Simulation summary

The etch step (*Si)2(*SiH)SiH + HCl(g) → (*Si)2SiHCl + *SiH2 (HCl breaking the Si-Si dimer bond) on Si(100)-(2×1), with one H on each dimer atom (1.18 nm² cell) was studied in transition-state theory on rev-vdW-DF2//r²SCAN+rVV10 (remark: r2SCAN+rVV10 missed its lab check on barriers), where its common logarithm of the reaction frequency per free site in s⁻¹ at 25 °C, gas supplied at 1 Torr equals -15.0, its common logarithm of the reaction frequency per free site in s⁻¹ at 250 °C, gas supplied at 1 Torr equals -7.3, its common logarithm of the reaction frequency per free site in s⁻¹ at 600 °C, gas supplied at 1 Torr equals -3.0 and its log10 of the surface reaction rate constant in s⁻¹ at 25 °C, from the adsorbed state equals -8.6.